Computed values

amorphous SiO2 with a surface OH density of 4.1 nm⁻², band of the O-H stretch of OH bonded to Si (2 modes per cell) at the reacting site before the step O-H* + SiMe3Cl → O-SiMe3* + HCl, computational cell 1.5 nm² in area by PBEsol (remark: not checked against measurements; one small patch, and a learned potential made the glass) => IR intensity per cell from the dynamic dipole normal to the surface 120 km/mol
bare Co(0001), band of the umbrella of CH3 bonded to C (one mode per cell) at the reacting site after the step EtSH → SEt* + H* (EtSH dissociates at a bond to H), 0.8 nm² cell by PBEsol (remark: not checked against measurements; the product may have lower forms) => IR intensity per cell from the dynamic dipole normal to the surface 0.1 km/mol
(0001) surface of β-Si3N4 bearing 6.0 NH2 and 6.0 NH per square nanometer, band of the symmetric N-H stretch of hydrogen-bonded NH2 bonded to Si (the higher in wavenumber of 2 such; 2 modes per cell) at the reacting site after the step N-MoF5* + N2H4 → N-MoF4(NHNH2)* + HF (earlier: MoF6 binds at N-H and loses F as HF; one surface proton had also moved), computational cell 1.5 nm² in area by rev-vdW-DF2 (remark: not checked against measurements; the product may have lower forms) => IR intensity per cell from the dynamic dipole normal to the surface 16 km/mol
hydrogen-covered 2×1 silicon (001) surface, band of the symmetric B-H stretch of BH2 bonded to two Si (one mode per cell) at the reacting site after the step BH3(g) + H* → BH2* + H2(g) (at a surface Si atom), computational cell 2.4 nm² in area by rev-vdW-DF2 (remark: not checked against measurements; the product may have lower forms) => IR intensity per cell from the dynamic dipole normal to the surface 13 km/mol